1. RuPd5 in P-62m: SevenNet-0 (machine-learned potential) energy of formation 0.15 eV/atom
2. SnZr3STe7 in P3m1, -3.6% biaxial strain in the (0001) plane, other dimensions held: rVV10 theoretical band gap 0.00 eV
3. Ir4P4Te3S in R3: r2SCAN+D3(BJ)-ATM mean electronic relative permittivity 15.48, long-wavelength refractive index (mean over directions) 3.934
4. ordered HfSe0.75S1.25 in P3m1: r2SCAN+D3(BJ) volume 23.5 Å³/atom
5. Zr3NiN in Cmcm: PBEsol energy of formation -1.05 eV/atom
6. KBiTe2 in R3m, at 3 GPa: DD-RSH-CAM theoretical smallest direct gap 2.125 eV
7. ordered In0.5Al0.5P in P3m1, -2.25% uniaxial strain along [0001], other dimensions held: HSE06 theoretical smallest direct gap 2.415 eV; vs experimental value: In0.5Al0.5P (alloy, F-43m): smallest direct gap 2.61 eV (film, 6e+17 carriers per cm³, p-type cladding layer in laser structure, photoreflectance)
8. In2Al3PAs4 in I-4m2, at 8 GPa: r2SCAN+D3(BJ) lowest optical phonon at the zone centre (negative if imaginary) 42.77 cm⁻¹, mean electronic relative permittivity 8.751, long-wavelength refractive index (mean over directions) 2.958
9. CrCoPt2 in P4/mmm: r2SCAN lowest optical phonon at the zone centre (negative if imaginary) 108.6 cm⁻¹
10. Cu2Ga3 in P-3m1, +2.25% uniaxial strain along [0001]: r2SCAN lattice constant a 4.128 Å, lattice constant c 5.106 Å, density 7.410 g/cm³, mean distance to the nearest neighbour 2.499 Å, shortest distance from Cu to its first shell of neighbours 2.498 Å, longest distance from Cu to its first shell of neighbours 2.835 Å
11. Pb2Cd2SSe3 in Pm: DD-RSH-CAM theoretical band gap 0.98 eV
12. D019 Mn3Ge, -2.25% uniaxial strain along [0001]: BLYP net moment 1.53 μB/atom; vs experimental value: unstrained Mn3Ge (D0_22, I4/mmm): saturation moment per atom 0.23 μB (298 K, composition Mn3.4Ge)
13. Ge3Pb5 in P-43m: PBEsol density of states within about 0.2 eV of the Fermi level 0.219 states/eV per atom
14. CaO2 in C2/c, +1% uniaxial strain along [010]: PBEsol lowest optical phonon at the zone centre (negative if imaginary) 166.3 cm⁻¹, mean electronic relative permittivity 3.479, long-wavelength refractive index (mean over directions) 1.865; vs experimental value: unstrained CaO2 (tetragonal, I4/mmm): refractive index 1.895 (at 589 nm)
15. Mo2SSeTe2 in R3m, -2.4% biaxial strain in the (0001) plane: r2SCAN+rVV10 (remark: without LO-TO splitting) top optical phonon 423 cm-1
16. CdZn3S2Te2 in R3m: r2SCAN (remark: doubtful) mean lattice thermal conductivity at 300 K 2.918 W/(m K), lattice thermal conductivity along the c axis at 300 K 2.109 W/(m K)
17. HfIn2Al in I-4m2: optB88-vdW volume 20.8 Å³/atom
18. LiZn2GaSe4 in I-42m: v2-sregTM mean electron mass 0.17 m_e
19. RbCa3ZnPAs2 in Pmm2: r2SCAN density 3.022 g/cm³, mean distance to the nearest neighbour 2.891 Å, lattice constant a 4.473 Å, lattice constant b 5.097 Å, lattice constant c 10.89 Å, mean distance from the Ca site to its 4 nearest neighbours 2.882 Å
20. V3S4Se2 in P3m1: LDA density of states within about 0.2 eV of the Fermi level 0.766 states/eV per atom, spin polarisation near the Fermi level 6.64 %, largest spin moment on one atom 0.465 μB
21. K2ZnPbO4 in P2/m: PBEsol (remark: without LO-TO splitting) top optical phonon 497 cm-1
22. GaBP2 in P3m1: PBEsol shear modulus (Hill average) 72.04 GPa, Young's modulus (Hill average) 177.4 GPa, elastic constant C11 196.0 GPa, elastic constant C12 66.41 GPa, elastic constant C13 41.92 GPa, elastic constant C33 307.1 GPa
23. K3Sc3TeSe5 in Cm: PBEsol longitudinal speed of sound in a polycrystal 4.299 km/s, transverse speed of sound in a polycrystal 2.511 km/s, elastic Debye temperature 278.9 K
24. LuNbSe4 in C2/c: r2SCAN volume 24.2 Å³/atom